RPBE on r2SCAN geometries gives interstitial Mg in amorphous Ta<sub>2</sub>N (starting positions at the largest voids, after relaxation, mean over sites) (remark: the same calculation in r2SCAN missed its lab check; a learned potential made the glass; the glass settled further at some sites; single hops understate the barrier to diffusion) a minimum migration energy for one hop of 1.99 eV and an E<sub>sol</sub> at the saddle point of the easiest hop, referenced to bulk Mg of 2.73 eV. r²SCAN gives interstitial Ag in amorphous Ta<sub>4</sub>N (starting positions at the largest voids, after relaxation, mean over sites) (remark: this method missed its lab check; a learned potential made the glass; other atoms move most in some hops; single hops understate the barrier to diffusion) a minimum migration energy for one hop of 2.13 eV and an E<sub>sol</sub> at the saddle point of the easiest hop, referenced to bulk Ag of 3.18 eV. r²SCAN predicts that interstitial Ta in amorphous TiN (starting positions at the largest voids, after relaxation, mean over sites) (remark: this method missed its lab check; a learned potential made the glass; a lower path may be missing; single hops understate the barrier to diffusion) has a minimum migration energy for one hop of 2.08 eV and an E<sub>sol</sub> at the saddle point of the easiest hop, referenced to bulk Ta of 1.99 eV. r²SCAN gives interstitial W in amorphous Ru<sub>37</sub>Ta<sub>37</sub>N<sub>26</sub> (starting positions at the largest voids, after relaxation, mean over sites) (remark: this method missed its lab check; a learned potential made the glass; single hops understate the barrier to diffusion) a minimum migration energy for one hop of 1.68 eV and an E<sub>sol</sub> at the saddle point of the easiest hop, referenced to bulk W of 3.09 eV. PBEsol on r2SCAN geometries predicts that interstitial Na in amorphous Ta<sub>50</sub>Si<sub>20</sub>N<sub>30</sub> (starting positions at the largest voids, after relaxation, mean over sites) (remark: the same calculation in r2SCAN missed its lab check; a learned potential made the glass; some hops don't start from their lowest state; single hops understate the barrier to diffusion) has a minimum migration energy for one hop of 1.88 eV and an E<sub>sol</sub> at the saddle point of the easiest hop, referenced to bulk Na of 3.29 eV. PBEsol on r2SCAN geometries gives interstitial Pt in amorphous Ta<sub>2</sub>N (starting positions at the largest voids, after relaxation, mean over sites) (remark: the same calculation in r2SCAN missed its lab check; a learned potential made the glass; other atoms move most in some hops; some hops don't start from their lowest state; single hops understate the barrier to diffusion) a minimum migration energy for one hop of 2.04 eV and an E<sub>sol</sub> at the saddle point of the easiest hop, referenced to bulk Pt of 0.97 eV. PBEsol on r2SCAN geometries gives interstitial W in amorphous Ta<sub>36</sub>Si<sub>14</sub>N<sub>50</sub> (starting positions at the largest voids, after relaxation, mean over sites) (remark: the same calculation in r2SCAN missed its lab check; a learned potential made the glass; the glass settled further at some sites; a lower path may be missing; single hops understate the barrier to diffusion) a minimum migration energy for one hop of 1.89 eV and an E<sub>sol</sub> at the saddle point of the easiest hop, referenced to bulk W of 2.69 eV. PBEsol on r2SCAN geometries predicts that an extra W atom in amorphous NbN (relaxed from the largest voids, mean over sites) (remark: the same calculation in r2SCAN missed its lab check; a learned potential made the glass; the glass settled further at some sites; some hops don't start from their lowest state; single hops understate the barrier to diffusion) has a minimum migration energy for one hop of 1.92 eV and an E<sub>sol</sub> at the saddle point of the easiest hop, referenced to bulk W of 2.84 eV. PBEsol on r2SCAN geometries predicts that interstitial Cu in amorphous Ru<sub>46</sub>W<sub>28</sub>N<sub>26</sub> (starting positions at the largest voids, after relaxation, mean over sites) (remark: the same calculation in r2SCAN missed its lab check; a learned potential made the glass; the glass settled further at some sites; single hops understate the barrier to diffusion) has a minimum migration energy for one hop of 1.25 eV and an E<sub>sol</sub> at the saddle point of the easiest hop, referenced to bulk Cu of 1.51 eV. RPBE on r2SCAN geometries predicts that interstitial W in amorphous Ti<sub>42</sub>Si<sub>8</sub>N<sub>50</sub> (starting positions at the largest voids, after relaxation, mean over sites) (remark: the same calculation in r2SCAN missed its lab check; a learned potential made the glass; the glass settled further at some sites; single hops understate the barrier to diffusion) has a minimum migration energy for one hop of 1.72 eV and an E<sub>sol</sub> at the saddle point of the easiest hop, referenced to bulk W of 2.83 eV. PBEsol on r2SCAN geometries predicts that interstitial Ru in amorphous W<sub>36</sub>Si<sub>14</sub>N<sub>50</sub> (starting positions at the largest voids, after relaxation, mean over sites) (remark: the same calculation in r2SCAN missed its lab check; a learned potential made the glass; the glass settled further at some sites; single hops understate the barrier to diffusion) has a minimum migration energy for one hop of 1.03 eV and an E<sub>sol</sub> at the saddle point of the easiest hop, referenced to bulk Ru of 1.71 eV. r²SCAN gives interstitial Mo in amorphous Cu<sub>50</sub>Zr<sub>50</sub> (starting positions at the largest voids, after relaxation, mean over sites) (remark: this method missed its lab check; a learned potential made the glass; single hops understate the barrier to diffusion) a minimum migration energy for one hop of 0.96 eV. r²SCAN gives interstitial Al in amorphous WSi<sub>2</sub> (starting positions at the largest voids, after relaxation, mean over sites) (remark: this method missed its lab check; a learned potential made the glass; other atoms move most in some hops; a lower path may be missing; single hops understate the barrier to diffusion) a minimum migration energy for one hop of 1.20 eV and an E<sub>sol</sub> at the saddle point of the easiest hop, referenced to bulk Al of 1.02 eV. PBEsol on r2SCAN geometries gives interstitial Ir in amorphous Ta<sub>4</sub>N (starting positions at the largest voids, after relaxation, mean over sites) (remark: the same calculation in r2SCAN missed its lab check; a learned potential made the glass; other atoms move most in some hops; single hops understate the barrier to diffusion) a minimum migration energy for one hop of 2.25 eV and an E<sub>sol</sub> at the saddle point of the easiest hop, referenced to bulk Ir of 1.02 eV. RPBE on r2SCAN geometries predicts that interstitial Rh in amorphous TiN (starting positions at the largest voids, after relaxation, mean over sites) (remark: the same calculation in r2SCAN missed its lab check; a learned potential made the glass; single hops understate the barrier to diffusion) has a minimum migration energy for one hop of 1.58 eV and an E<sub>sol</sub> at the saddle point of the easiest hop, referenced to bulk Rh of 2.19 eV. r²SCAN gives an extra Ge atom in amorphous Ru50Ta50 (relaxed from the largest voids, mean over sites) (remark: this method missed its lab check; a learned potential made the glass; single hops understate the barrier to diffusion) a minimum migration energy for one hop of 1.32 eV. RPBE on r2SCAN geometries predicts that an extra Li atom in amorphous Ta36Si14N50 (relaxed from the largest voids, mean over sites) (remark: the same calculation in r2SCAN missed its lab check; a learned potential made the glass; the glass settled further at some sites; other atoms move most in some hops; single hops understate the barrier to diffusion) has a minimum migration energy for one hop of 1.41 eV and an E<sub>sol</sub> at the saddle point of the easiest hop, referenced to bulk Li of 0.46 eV. PBEsol on r2SCAN geometries gives interstitial Al in amorphous Ta<sub>40</sub>W<sub>35</sub>Si<sub>25</sub> (starting positions at the largest voids, after relaxation, mean over sites) (remark: the same calculation in r2SCAN missed its lab check; a learned potential made the glass; some hops end in hardly any well; other atoms move most in some hops; some hops don't start from their lowest state; the glass settled further at some sites; single hops understate the barrier to diffusion) a minimum migration energy for one hop of 1.21 eV and an E<sub>sol</sub> at the saddle point of the easiest hop, referenced to bulk Al of 1.77 eV. RPBE on r2SCAN geometries predicts that interstitial Rh in amorphous Ru<sub>37</sub>Ta<sub>37</sub>N<sub>26</sub> (starting positions at the largest voids, after relaxation, mean over sites) (remark: the same calculation in r2SCAN missed its lab check; a learned potential made the glass; some hops end in hardly any well; single hops understate the barrier to diffusion) has a minimum migration energy for one hop of 1.32 eV and an E<sub>sol</sub> at the saddle point of the easiest hop, referenced to bulk Rh of 2.02 eV. PBEsol on r2SCAN geometries gives interstitial Ag in amorphous Ru<sub>80</sub>P<sub>20</sub> (starting positions at the largest voids, after relaxation, mean over sites) (remark: the same calculation in r2SCAN missed its lab check; a learned potential made the glass; single hops understate the barrier to diffusion) a minimum migration energy for one hop of 1.82 eV. PBEsol on r2SCAN geometries predicts that interstitial Al in amorphous Ni<sub>55</sub>W<sub>45</sub> (starting positions at the largest voids, after relaxation, mean over sites) (remark: the same calculation in r2SCAN missed its lab check; a learned potential made the glass; other atoms move most in some hops; single hops understate the barrier to diffusion) has a minimum migration energy for one hop of 2.24 eV. r²SCAN predicts that interstitial Ru in amorphous W<sub>64</sub>B<sub>20</sub>N<sub>16</sub> (starting positions at the largest voids, after relaxation, mean over sites) (remark: this method missed its lab check; a learned potential made the glass; single hops understate the barrier to diffusion) has a minimum migration energy for one hop of 1.96 eV and an E<sub>sol</sub> at the saddle point of the easiest hop, referenced to bulk Ru of 2.59 eV. RPBE on r2SCAN geometries gives an extra Ir atom in amorphous W2C (relaxed from the largest voids, mean over sites) (remark: the same calculation in r2SCAN missed its lab check; a learned potential made the glass; the glass settled further at some sites; other atoms move most in some hops; single hops understate the barrier to diffusion) a minimum migration energy for one hop of 1.86 eV and an E<sub>sol</sub> at the saddle point of the easiest hop, referenced to bulk Ir of 2.38 eV. r²SCAN gives an extra Mg atom in amorphous Ta50Si20N30 (relaxed from the largest voids, mean over sites) (remark: this method missed its lab check; a learned potential made the glass; other atoms move most in some hops; single hops understate the barrier to diffusion) a minimum migration energy for one hop of 1.44 eV and an E<sub>sol</sub> at the saddle point of the easiest hop, referenced to bulk Mg of 2.24 eV. PBEsol on r2SCAN geometries predicts that interstitial Mo in amorphous Ti<sub>42</sub>Si<sub>8</sub>N<sub>50</sub> (starting positions at the largest voids, after relaxation, mean over sites) (remark: the same calculation in r2SCAN missed its lab check; a learned potential made the glass; other atoms move most in some hops; single hops understate the barrier to diffusion) has a minimum migration energy for one hop of 1.34 eV and an E<sub>sol</sub> at the saddle point of the easiest hop, referenced to bulk Mo of 1.75 eV. RPBE on r2SCAN geometries predicts that an extra Ti atom in amorphous WSi2 (relaxed from the largest voids, mean over sites) (remark: the same calculation in r2SCAN missed its lab check; a learned potential made the glass; single hops understate the barrier to diffusion) has a minimum migration energy for one hop of 1.26 eV and an E<sub>sol</sub> at the saddle point of the easiest hop, referenced to bulk Ti of 0.11 eV. RPBE on r2SCAN geometries gives interstitial Ru in amorphous MoN (starting positions at the largest voids, after relaxation, mean over sites) (remark: the same calculation in r2SCAN missed its lab check; a learned potential made the glass; a lower path may be missing; single hops understate the barrier to diffusion) a minimum migration energy for one hop of 1.41 eV and an E<sub>sol</sub> at the saddle point of the easiest hop, referenced to bulk Ru of 2.44 eV. r²SCAN gives an extra K atom in amorphous Ru50Ta50 (relaxed from the largest voids, mean over sites) (remark: this method missed its lab check; a learned potential made the glass; single hops understate the barrier to diffusion) a minimum migration energy for one hop of 1.28 eV. RPBE on r2SCAN geometries predicts that interstitial Pd in amorphous WN (starting positions at the largest voids, after relaxation, mean over sites) (remark: the same calculation in r2SCAN missed its lab check; a learned potential made the glass; the glass settled further at some sites; other atoms move most in some hops; single hops understate the barrier to diffusion) has a minimum migration energy for one hop of 1.35 eV and an E<sub>sol</sub> at the saddle point of the easiest hop, referenced to bulk Pd of 2.37 eV. PBEsol on r2SCAN geometries predicts that interstitial Au in amorphous Ta<sub>50</sub>C<sub>25</sub>N<sub>25</sub> (starting positions at the largest voids, after relaxation, mean over sites) (remark: the same calculation in r2SCAN missed its lab check; a learned potential made the glass; other atoms move most in some hops; single hops understate the barrier to diffusion) has a minimum migration energy for one hop of 2.01 eV and an E<sub>sol</sub> at the saddle point of the easiest hop, referenced to bulk Au of 3.15 eV. r²SCAN predicts that interstitial V in amorphous TiN (starting positions at the largest voids, after relaxation, mean over sites) (remark: this method missed its lab check; a learned potential made the glass; the electronic state varies in some hops; single hops understate the barrier to diffusion) has a minimum migration energy for one hop of 1.89 eV and an E<sub>sol</sub> at the saddle point of the easiest hop, referenced to bulk V of 1.64 eV. PBEsol on r2SCAN geometries gives interstitial Al in amorphous Pd<sub>80</sub>Si<sub>20</sub> (starting positions at the largest voids, after relaxation, mean over sites) (remark: the same calculation in r2SCAN missed its lab check; a learned potential made the glass; other atoms move most in some hops; single hops understate the barrier to diffusion) a minimum migration energy for one hop of 0.64 eV.